* H-terminated Si(111) (one H per surface Si atom), etch step (*Si)SiBr3 + H(g) → *Si• + SiHBr3(g) (H• breaking the last Si-Si back bond), supercell cross-section 1.15 nm²: r²SCAN+rVV10 (remark: this method missed its lab check on barriers; for an etchant aimed at that atom, though a free one may go elsewhere; no saddle was found; semilocal DFT tends to lower or remove radicals' barriers) activation barrier (from the start of the path) 0.00 eV, overall barrier (largest rise from any state to a later one, desorption included) 0.32 eV
* otherwise unpassivated Ge(001)-(2×1), reaction CH3* → CH2* + H* (decomposition of an adsorbed fragment; the group's H moves to a surface Ge atom that is bonded to its site, and its C atom bonds to a surface Ge atom that is bonded to its site) at neighbouring atoms of two dimers in one row (Ge-CH3 and Ge-H), periodic surface cell, 2.56 nm²: r²SCAN+rVV10 (remark: this method missed its lab check on barriers) activation barrier 1.87 eV, reverse barrier 1.33 eV
* non-crystalline SiO2 bearing 4.1 surface OH groups per nm², reaction (O)2AlCl* + H2O → (O)2Al(OH)* + HCl (co-reactant's ligand exchange; following O-H* + AlCl3 → O-AlCl2* + HCl and then O-H* + O-AlCl2* → (O)2AlCl* + HCl; the grafted Al is bonded to two O and one OH of the surface), slab area 1.45 nm² per cell: r²SCAN+rVV10 (remark: this method missed its lab check on barriers; a lower path may exist; no saddle was found; one patch of a glass that a learned potential made) activation barrier (from the adsorbed state) 1.93 eV, overall barrier (largest rise from any state to a later one, desorption included) 1.93 eV
* diamond(001)-2×1 with the rest of the surface covered by H, reaction NH3(g) → NH2* + H* (dissociative adsorption) at the two atoms of one dimer (bare C and bare C), periodic surface cell, 1.01 nm²: HSE06-D3(BJ)//r²SCAN+rVV10 (remark: r2SCAN+rVV10 missed its lab check on barriers) activation barrier (from the adsorbed state) 0.61 eV, transition-state energy (relative to the separated reactants) 0.38 eV, reverse barrier 3.37 eV
* β-Si3N4(0001) with 6.0 F and 6.0 NH per nm², ligand transfer F* + SiCl3(CH3) → Cl* + SiFCl2(CH3), which hands Cl to a top Si atom (originally bonded to 3 N and 1 F), 1.50 nm² cell: rev-vdW-DF2//r²SCAN+rVV10 (remark: r2SCAN+rVV10 missed its lab check on barriers) activation barrier (from the adsorbed state) 2.25 eV, transition-state energy (relative to the separated reactants) 1.90 eV, reverse barrier (from the adsorbed products) 2.15 eV, overall barrier (largest rise from any state to a later one, desorption included) 2.25 eV
* Si0.5Ge0.5(100)-2×1 with one H saturating the dangling bond of each dimer atom, etch step (*Ge)2(*SiH)Ge• + CH2F2(g) → (*Ge)2(*SiH)GeF + CH2F(g) (the dangling bond taking F from CH2F2), supercell cross-section 1.22 nm²: rev-vdW-DF2//r²SCAN+rVV10 (remark: r2SCAN+rVV10 missed its lab check on barriers; one random arrangement of the alloy; semilocal DFT tends to lower or remove radicals' barriers) activation barrier (from the adsorbed state) 1.05 eV, transition-state energy (relative to the separated reactants) 0.86 eV, reverse barrier (from the adsorbed products) 0.63 eV, overall barrier (largest rise from any state to a later one, desorption included) 1.05 eV
* GaAs(110) clean surface, reaction AsH2C(CH3)3(g) → AsHC(CH3)3* + H* (dissociative adsorption; AsHC(CH3)3 goes to the Ga atom and H to the As atom) at two bonded surface atoms (bare Ga and bare As), periodic surface cell, 1.35 nm²: RPBE//r²SCAN+rVV10 (remark: r2SCAN+rVV10 missed its lab check on barriers) activation barrier (from the adsorbed state) 1.17 eV, transition-state energy (relative to the separated reactants) 1.10 eV, reverse barrier 0.97 eV
* hydroxylated m-ZrO2(001) with 7.5 bridging OH groups per nm², reaction O-H* + Ta(NtBu)(NEt2)3 → O-Ta(NtBu)(NEt2)2* + HNEt2 (first ligand exchange), periodic surface cell, 1.07 nm²: ωB97M-V//r²SCAN+rVV10 (remark: r2SCAN+rVV10 missed its lab check on barriers; a lower path may exist; crowded by its periodic images) activation barrier (from the adsorbed state) 0.38 eV, transition-state energy (relative to the separated reactants) -1.38 eV, reverse barrier (from the adsorbed products) 0.70 eV